First-principles data

formula	system	theory	remark	log10 of the reaction probability per collision from the gas (300 °C, if the layer doesn't block it)
surface reaction Mo(PF3)6_ads → Mo(PF3)5_ads + PF3_ads on Mo(110) with a H precoverage of 4.6 × 10¹⁴ atoms/cm²	1.75 nm² cell	harmonic transition-state theory on r²SCAN+rVV10//rev-vdW-DF2	the same calculation in rev-vdW-DF2 missed its lab check on clean surfaces' barriers; any barrier to entering the layer is left out; only an estimate, as no saddle converged; may be too fast, as any rise to the separated fragments isn't counted	0.0